{"formula": "spinel Y2MgSe4", "xc": "derived from HSE06, and from the study of doping limits (r²SCAN, against HSE06's band edges)", "energy span from the hole-doping limit to the electron-doping limit [eV]": 2.56}